Calculated properties

At the HSE06@PBE level, AlGa<sub>3</sub>Li<sub>4</sub>O<sub>8</sub> (P1) ((001) biaxial strain, ε = -2.4%) shows a calculated min. direct gap of 5.501 eV.
At the PBEsol level, ordered Sn<sub>0.625</sub>Si<sub>0.375</sub> (Cm) (applied [010]–[001] shear of +1.5%) shows a strain energy per atom of 0.605 meV per atom and a shearing stress of 0.461 GPa.
At the PET-OMat-S (machine-learned potential) level, TaRuCo2 (P4/mmm) shows a lowest optical phonon frequency at Γ (imaginary shown as negative) of 135.8 1/cm.
In experiments on InSe (phase not stated), the band gap is 1.3 eV (298 K, direct, bulk). At the PBE+D3(BJ) level, monoclinic indium(II) selenide (C2/m) shows a calculated E<sub>gap</sub> of 0.5 eV.
At the PET-MAD-S 1.6 (machine-learned potential) level, PdAu (R-3m) (+3.6% biaxial strain in the (10-10) plane) shows a strain energy per atom of 17.84 meV per atom and an average of the two in-plane principal stresses (tension taken as positive) of 5.024 GPa.
At the PBE level, Al5P2As3 (R3m) shows an average electron effective mass of 0.33 m_0.
According to LDA, GeSSe (Pc) has an average electron effective mass of 0.64 m_0.
According to TPSS, BaBiFeO<sub>6</sub>Sr (F-43m) (remark: not the ground state) has a maximum local spin moment of 2.497 μ_B.
At the PBEsol level, rock-salt strontium monotelluride (Fm-3m) ((111) biaxial strain, ε = -2.4%) shows a strain energy per atom of 7.748 meV per atom and an average of the two in-plane principal stresses (tension taken as positive) of -1.468 GPa.
According to PBEsol, ordered Ga<sub>0.25</sub>Al<sub>0.75</sub>N (P-43m) (applied [001]–[110] shear of +1.8%) has an average nearest-neighbour interatomic distance of 1.896 Å, a shortest N–neighbor distance in the first coordination shell of 1.888 Å and a longest N–X distance (X = first-shell neighbor) of 1.955 Å.
In experiments on CrAs (B31 (MnP type), Pnma), the density is 6.81 g/cm³. At the PBE level, chromium monoarsenide (CrAs) (P6<sub>3</sub>/mmc) shows a theoretical density of 6.496 g/cm^3, an average nearest-neighbour interatomic distance of 2.533 Å, an a-axis length of 3.649 Å, a lattice parameter c of 5.628 Å and an average Cr-site bond length (8 nearest neighbors) of 2.603 Å.
As measured, MgSiO3 (R-3) has a formation enthalpy of -1486.6 kJ/mol (ilmenite, 298 K). At the PBE+D3(BJ) level, akimotoite (magnesium metasilicate) shows a ΔE<sub>f</sub> of -2.8 eV atom⁻¹.
According to PBEsol+SOC, As<sub>2</sub>BGa<sub>2</sub>Sb (P3m1) has a calculated min. direct gap of 0.585 eV.
At the LDA level, AgH<sub>2</sub>AlCO<sub>5</sub> (Imma) shows a ΔE<sub>f</sub> of -1.8 eV atom⁻¹.
At the PBE level, Al<sub>2</sub>CuIr (Cmme) (+2.4% (010) biaxial strain, out-of-plane dimension fixed) shows a N(E) within ~0.2 eV of E<sub>F</sub> of 0.091 states/eV per atom.
According to PET-MAD-S 1.6 (machine-learned potential), ordered AlP<sub>0.5</sub>As<sub>0.5</sub> (R3m) (at p = 1 GPa) has an atomic volume of 21 A^3/atom.
At the GLLB-SC level, K2NiF4-type O<sub>4</sub>Sr<sub>2</sub>Zr (uniaxially strained by -2.4% along [001]) (remark: doubtful) shows a directional harmonic mean hole mass ⟨1/m<sub>h</sub>*⟩⁻¹ of 1.812 m_0.
At the PBE+D3(BJ) level, ordered ReS1.5Se0.5 (P3m1) (on the lattice of W2S3Se) shows an average nearest-neighbour interatomic distance of 2.415 Å and an average Re-site bond length (6 nearest neighbors) of 2.436 Å.
At the PBEsol+D3 level, lithium gallium disulfide (LiGaS<sub>2</sub>) (R3m) (remark: without LO-TO splitting) shows a top zone-centre optical mode of 476 1/cm.
At the PBE+U level, K<sub>2</sub>Mn<sub>9</sub>O<sub>19</sub> (C2/m) shows a magnetic moment per atom of 0.9 μ_B/atom.
According to GW (G0W0 from PBE), zinc-blende Si<sub>0.5</sub>Ge<sub>0.5</sub> has a calculated min. direct gap of 2.458 eV.
According to r2SCAN, CN<sub>3</sub>Zr<sub>4</sub> (Pm-3m) (at p = 7.5 GPa) has a bulk modulus K of 287 GPa.
In the lab, unstrained FeCl2 (hexagonal, R-3m) shows an ordered moment of 4.4 μB (for Fe, neutron diffraction). According to r²SCAN+rVV10, CdI2-type iron dichloride (in the FeBr<sub>2</sub> lattice) has a N(E) within ~0.2 eV of E<sub>F</sub> of 0.962 states/eV per atom, a Fermi velocity averaged over the Fermi surface of 1.247 10⁵ m/s, a near-E<sub>F</sub> spin polarization of -100 % and a maximum local spin moment of 3.634 μ_B.
According to PET-OMAD-S (machine-learned potential), Al<sub>3</sub>AsP<sub>2</sub> (P3m1) has a ΔE<sub>f</sub> of -0.5 eV atom⁻¹.